DFT results

1. Bi4 Sc5 Te1 [I4/m], V_Bi (q = 0) defect, 30-atom supercell: HSE06 near-Fermi-level density of states (DOS, window half-width ≈ 0.4 eV) 0.340 states/eV per atom
2. Ba2 Mg1 Sr8 [C2/m]: PBEsol near-Fermi-level density of states (DOS, window half-width ≈ 0.4 eV) 1.345 states/eV per atom
3. Ni3 Si2 Zn1 [P6/mmm]: r2SCAN near-Fermi-level density of states (DOS, window half-width ≈ 0.4 eV) 0.396 states/eV per atom
4. Ag3 Cu2 In1 Sn2 [Pm], Au_Ag defect (next to 2 Ag, 4 Cu, 2 In and 3 Sn), sublattice concentration 1/12: SG4 near-Fermi-level density of states (DOS, window half-width ≈ 0.4 eV) 0.328 states/eV per atom
5. C3 Ge5 Si4 Sn4 [P1], As_Ge defect (site 1 of 5), sublattice concentration 1/10: PBEsol near-Fermi-level density of states (DOS, window half-width ≈ 0.4 eV) 0.165 states/eV per atom
6. Al1 Pd2 Sc1 Sr1 [I4̄m2], Oᵢ (q = 0) defect, 25-atom supercell: HISS near-Fermi-level density of states (DOS, window half-width ≈ 0.4 eV) 0.465 states/eV per atom
7. Ca2Pd4InSb3 [P-4m2], neutral Pd-on-Ca antisite, 30-atom cell: r2SCAN near-Fermi-level density of states (DOS, window half-width ≈ 0.4 eV) 0.466 states/eV per atom
8. MoCu3Se4 [P-43m], neutral Cu-on-Se antisite, 32-atom cell: HSE03 near-Fermi-level density of states (DOS, window half-width ≈ 0.4 eV) 0.471 states/eV per atom
9. ordered Sn₀.₁₂₅Ge₀.₆₂₅Si₀.₂₅ [P3m1], As_Si defect (site 3 of 4), doped with 25% arsenic: HSE03 near-Fermi-level density of states (DOS, window half-width ≈ 0.4 eV) 0.142 states/eV per atom
10. Ba2Pt5Au5 [Pmmm], Hg substituting for Au (next to 2 Au and 4 Pt), 20% Hg: TM near-Fermi-level density of states (DOS, window half-width ≈ 0.4 eV) 0.426 states/eV per atom
11. Ti3PtC2 [P63/mmc]: rev-vdW-DF2 near-Fermi-level density of states (DOS, window half-width ≈ 0.4 eV) 0.565 states/eV per atom
12. YNiIn2 [Cmcm], Mn substituting for Ni, 1 in 8: HSE06 near-Fermi-level density of states (DOS, window half-width ≈ 0.4 eV) 0.357 states/eV per atom, spin polarization near EF -7.05 %, total spin magnetic moment of the cell 3.907 μ_B, maximum atom-resolved spin moment 4.320 μ_B
13. SrAu3Ge [C2/m]: r2SCAN near-Fermi-level density of states (DOS, window half-width ≈ 0.4 eV) 0.360 states/eV per atom
14. N1 O2 Ti6 [P3̄1m], Oᵢ (q = 0) defect, 27-atom supercell: BLYP near-Fermi-level density of states (DOS, window half-width ≈ 0.4 eV) 0.644 states/eV per atom
15. P1 Pd1 Ru1 [F4̄3m], Au_Pd defect, sublattice concentration 1/8: MS0 near-Fermi-level density of states (DOS, window half-width ≈ 0.4 eV) 0.377 states/eV per atom
16. As3 Au1 La2 Rh4 [P4̄m2], V_As (q = 0) defect (4-fold site), 30-atom supercell: HSE06 near-Fermi-level density of states (DOS, window half-width ≈ 0.4 eV) 0.473 states/eV per atom
17. Ge4 Mo1 Ti1 [C2/m], V_Ge (q = 0) defect (next to 5 Ge, 3 Mo and 2 Ti), 36-atom supercell: r2SCAN near-Fermi-level density of states (DOS, window half-width ≈ 0.4 eV) 0.459 states/eV per atom
18. Al1 Au5 Mg4 [P4/mmm]: r2SCAN (remark: doubtful) near-Fermi-level density of states (DOS, window half-width ≈ 0.4 eV) 0.235 states/eV per atom
19. MoW2O8 [Amm2]: r2SCAN+D3(BJ) near-Fermi-level density of states (DOS, window half-width ≈ 0.4 eV) 0.275 states/eV per atom
20. SrRhGe2Si [I4mm]: HSE06 near-Fermi-level density of states (DOS, window half-width ≈ 0.4 eV) 0.303 states/eV per atom
21. Ag3 Au5 Ca2 In4 Mg2 [Cm]: mBEEF near-Fermi-level density of states (DOS, window half-width ≈ 0.4 eV) 0.316 states/eV per atom
22. P3 Ti5 [P6₃/mcm], V_Ti (q = 0) defect (8-fold site), 32-atom supercell: optB86b-vdW near-Fermi-level density of states (DOS, window half-width ≈ 0.4 eV) 0.873 states/eV per atom
23. La3 Sb1 [Pm3̄m], Nᵢ (q = 0) defect, 32-atom supercell: N12 near-Fermi-level density of states (DOS, window half-width ≈ 0.4 eV) 1.448 states/eV per atom
24. Y8SbB18 [C2/c], far pair: HSE06 near-Fermi-level density of states (DOS, window half-width ≈ 0.4 eV) 0.205 states/eV per atom
25. V2Pd9Ni [P4/mmm], Au substituting for Pd (site 2 of 4), 1 in 36: PBEsol near-Fermi-level density of states (DOS, window half-width ≈ 0.4 eV) 1.195 states/eV per atom, spin polarization near EF 27.25 %, total spin magnetic moment of the cell 1.586 μ_B, maximum atom-resolved spin moment 0.534 μ_B
26. body-centered cubic Ta, Y_Ta defect, sublattice concentration 1/32: HSE06 near-Fermi-level density of states (DOS, window half-width ≈ 0.4 eV) 1.075 states/eV per atom
27. Cr3Si-type V₃Ge: optPBE-vdW near-Fermi-level density of states (DOS, window half-width ≈ 0.4 eV) 1.307 states/eV per atom
28. NaInGe [F-43m], Mg substituting for Na, 1 in 8: AM05 near-Fermi-level density of states (DOS, window half-width ≈ 0.4 eV) 0.175 states/eV per atom
29. Rh2Ni2AsP [P4mm], Cu substituting for Rh (next to 1 P), 1 in 8: vdW-DF-C09 near-Fermi-level density of states (DOS, window half-width ≈ 0.4 eV) 0.394 states/eV per atom
30. Sr2Ca2In2N [I41/amd]: r2SCAN near-Fermi-level density of states (DOS, window half-width ≈ 0.4 eV) 0.369 states/eV per atom
31. Al5 Pd1 [I4/mcm], Sn_Al defect (9-fold site), sublattice concentration 1/40: optB88-vdW near-Fermi-level density of states (DOS, window half-width ≈ 0.4 eV) 0.258 states/eV per atom
32. PuAl3 [Pm-3m]: HSE12 (remark: not the ground state) near-Fermi-level density of states (DOS, window half-width ≈ 0.4 eV) 0.698 states/eV per atom, spin polarization near EF 59.53 %, maximum atom-resolved spin moment 4.780 μ_B